{"formula": "Co3IrSi2P2", "sg": "P2_1", "case": "(100)-oriented surface, NM calculation", "xc": "r²SCAN", "surface formation energy [J/m^2]": 2.06}
{"formula": "Bi2MgO6", "sg": "I4/m", "xc": "r²SCAN", "shear modulus [GPa]": 25, "modulus of elasticity [GPa]": 68}
{"formula": "Nb8Ga3N4", "sg": "P-6m2", "xc": "r²SCAN", "magnetic moment [μB/atom]": 0.00}
{"formula": "LaMgSiO4F", "sg": "C2/c", "xc": "r²SCAN", "shear modulus [GPa]": 52, "modulus of elasticity [GPa]": 138}